## NiAu2In, (100) film, about 8 Å thick ({110} on the underlying tetragonal axes)
HSEsol results
remark: doubtful
density of states within about 0.2 eV of the Fermi level: 0.330 states/eV per atom

## MgTi4InN2(11-20) surface (No. 187), 6.1-Å-thick slab
r2SCAN+D3(BJ)-ATM results
density of states within about 0.2 eV of the Fermi level: 0.691 states/eV per atom

## AuNi3Sn3(010) surface (No. 8), 8.0-Å-thick slab
r2SCAN results
density of states within about 0.2 eV of the Fermi level: 0.602 states/eV per atom

## orthorhombic LaTiO3 (Pnma), (100) surface, 11.2 Å film
HISS results
density of states within about 0.2 eV of the Fermi level: 0.307 states/eV per atom